{"compound": "amorphous HfO2 with 6.7 OH per nm²", "system": "reaction O-[C3H7Cl2Si]* + Hf(NMe2)4 → O-Hf(NMe2)3* + [C3H7Cl2Si]NMe2* (Hf(NMe2)4 = tetrakis(dimethylamido)hafnium) at a full inhibitor layer of trichloro(propyl)silane (bound by Si(nPr)Cl3 + H* → SiC3H7Cl2* + HCl; 2.5 per nm²), 1.19 nm² cell, gas at 10 Pa", "method": "transition-state theory on HSE06-D3(BJ)//r2SCAN+rVV10", "remark": "not checked against measurements; one patch of a glass that a learned potential made; other bonds change too; with estimated vibrations", "log10 of the net rate per site in s⁻¹, ignoring competing reactions (150 °C)": -30.8, "log10 of the net rate per site in s⁻¹, ignoring competing reactions (250 °C)": -26.2, "log10 of the net rate per site in s⁻¹, ignoring competing reactions (350 °C)": -23.0}